According to PBEsol, Mg2HgZn5Se8 (P3m1) has a mh* (harmonic average over directions) of 0.291 mₑ, a Voigt–Reuss–Hill shear modulus of 20.84 GPa, a Hill-averaged Young's modulus of 55.75 GPa, a single-crystal elastic constant C11 of 86.93 GPa and a single-crystal elastic constant C12 of 44.09 GPa.
According to MS2, HgMgS2 (P3m1) has a mh* (harmonic average over directions) of 0.336 mₑ.
According to r2SCAN+D3(BJ)-ATM, Rb2CdCl2Br2 (I4/mmm) (remark: doubtful) has a mh* (harmonic average over directions) of 5.527 mₑ.
At the TASK level, ZnAgCuSiSe4 (I-4) shows a mh* (harmonic average over directions) of 0.460 mₑ.
At the TASK level, Sr4SSe3 (Pmmm) shows a mh* (harmonic average over directions) of 0.588 mₑ.
At the PBEsol level, HInSe2 (R3m) shows a mh* (harmonic average over directions) of 0.746 mₑ, a single-crystal elastic constant C11 of 60.63 GPa, a single-crystal elastic constant C12 of 30.68 GPa, a single-crystal elastic constant C13 of 11.64 GPa and a single-crystal elastic constant C33 of 49.49 GPa.
According to r2SCAN+rVV10, PbAtI (Cm) has a mh* (harmonic average over directions) of 0.699 mₑ, a frequency of the highest optical mode at Γ in the computed cell of 119.5 cm-1 and a mixing energy relative to PbAt2 and PbI2 in the P63mc structure of 0.385 meV per atom.
At the r2SCAN level, Zn6MgTe7 (R3m) shows a mh* (harmonic average over directions) of 0.279 mₑ.
According to vdW-DF2, Sr4GeSe5 (I4) has a mh* (harmonic average over directions) of 1.006 mₑ.
At the AK13 level, CdMgO2 (I-42d) (remark: doubtful) shows a mh* (harmonic average over directions) of 1.797 mₑ.
At the PBEsol level, Zn2CdMgSe4 (P3m1) shows a mh* (harmonic average over directions) of 0.315 mₑ, a Voigt–Reuss–Hill shear modulus of 19.45 GPa, a Hill-averaged Young's modulus of 52.24 GPa, a single-crystal elastic constant C11 of 81.44 GPa and a single-crystal elastic constant C12 of 43.51 GPa.
At the r2SCAN level, SnIrHfLi (F-43m) shows a mh* (harmonic average over directions) of 0.621 mₑ.
At the LDA+U level, MgRb2Cl2Br2 (I4/mmm) shows a mh* (harmonic average over directions) of 1.813 mₑ.
At the r2SCAN level, CsAsH2 (Cm) (remark: doubtful) shows a mh* (harmonic average over directions) of 0.691 mₑ.
According to TPSS, CdNaRbTe2 (I-4m2) has a mh* (harmonic average over directions) of 0.430 mₑ.
According to BEEF-vdW, Zn2MgSSe2 (I-4m2) has a mh* (harmonic average over directions) of 0.374 mₑ, a Voigt–Reuss–Hill shear modulus of 23.08 GPa, a Hill-averaged Young's modulus of 60.63 GPa, a single-crystal elastic constant C11 of 93.62 GPa and a single-crystal elastic constant C12 of 23.61 GPa.